formula; space group; system; theory; result
Sb2S2Te; -; two-dimensional crystal, bilayer, 180° twist, S on top of S; HSE12s; calculated smallest direct gap 1.496 eV
BaWNiAs2; I-4m2, #119; -; PBEsol; "density 8.455 g/cm³; mean distance to the nearest neighbour 2.630 Å; lattice constant a 3.976 Å; lattice constant c 13.16 Å; mean distance from W to its 4 nearest neighbours 2.443 Å"